Simulation summary

GGA-PBE predicts that the (110) surface plane of tetrataenite (NiFe) (7.0 Å film) has a density of states within about 0.2 eV of the Fermi energy of 1.058 states/eV per atom, a spin polarization around the Fermi energy of -67.47 % and a largest on-site spin moment of 2.953 μ_B. GGA-PBE gives W2Ta [Fmmm, orthorhombic] a density of states within about 0.2 eV of the Fermi energy of 0.442 states/eV per atom and a mean magnitude of the group velocity on the Fermi surface of 7.813 10⁵ m/s.